HSE06 run on missing O atom near the interface of amorphous Al2O3 with amorphous SiO2, within non-crystalline Al2O3, 1.2 Å from interface no. 1 (remark: one site in one model; shallow levels aren't counted; a nearby site is lower; a lower state of another sort isn't counted; includes a wider rearrangement of the stack; a lower structure may be missing) finished: stable charge state at the VBM of amorphous Al2O3 = 2 e, charge state of lowest formation energy at the conduction band minimum of amorphous Al2O3 = 0.00 e